GeC (#166), external pressure of 1.5 GPa by GLLB-SC (remark: doubtful) -> electron effective mass 0.36 mₑ
SrFePbBi (#139) by PBEsol -> unit-cell edge length a 4.449 Å, unit cell dimension c 21.92 Å, ρ 8.567 g/cm^3, average distance from each atom to its closest neighbor 2.958 Å